Calculated properties

## Ti3Cu2 (space group P4/nmm)
r2SCAN results
weighted surface energy of the Wulff shape: 2.075 J/m^2
percentage of total facet area from the dominant form in the equilibrium morphology: 40 %
flatness of the minimum-surface-energy crystal shape: 1.1
elongation of the crystal's equilibrium form: 1
Wadell sphericity of the Wulff polyhedron: 0.95
5 nm particle formation energy: 0.128 eV/atom